{"compound": "surface-hydroxylated m-ZrO2(-111) (4.5 OH_br/nm²)", "system": "surface Zr atom (bonded to 6 O, and to Cl of the adsorbate; 1.6 Å below the adsorbate-free surface's top heavy atom) beside the adsorbed product of the step O-H* + TaCl5 → O-TaCl4* + HCl, coverage 0.75 per nm²", "method": "r2SCAN on r2SCAN+rVV10 geometries", "remark": "the product may have lower forms", "ground-state q_Bader(Zr) [e]": 2.62, "Bader charge on Zr in the core-hole state, including the charge of the hole [e]": 2.67}
{"compound": "TiN(111) with a complete NH monolayer at the would-be N positions", "system": "Zr atom (bonded to 4 Cl, and to 3 N of the surface) of intact adsorbed ZrCl4, coverage 1.08 per nm²", "method": "r2SCAN on r2SCAN+rVV10 geometries", "remark": "an idealized termination", "ground-state q_Bader(Zr) [e]": 2.40, "Bader charge on Zr in the core-hole state, including the charge of the hole [e]": 2.18, "increase in the adsorbate's Bader electron population with the core hole (an overestimate of the charge transfer)": 0.94}
{"compound": "cubic TiRu", "space_group": "Pm-3m", "system": "Zr atom occupying a Ti lattice site", "method": "r²SCAN", "Zr Bader charge [e]": 1.54, "Zr site moment, m(Zr) [Bohr magnetons]": 0, "relaxation volume [Å^3]": 6.0, "minimum Zr-Ru distance [Å]": 2.70, "minimum Zr-Ti distance [Å]": 3.10}
{"compound": "ZrSiO4", "space_group": "I41/amd", "system": "vacancy of O next to a vacancy of Zr, charge 0, atom: Zr with 7 O at 1.97 to 2.24 Å, 3.7 Å from the defect", "method": "r²SCAN", "Zr Bader charge q (ground state) [e]": 2.73, "defect-induced change in the Bader charge on zirconium [e]": -0.02}